Simulation summary

## monoclinic ordered Sn0.75Ge0.25O2 [No. 12], +1.5% isotropic strain within the (001) plane
HSE06@PBE results
theoretical smallest direct gap: 2.504 eV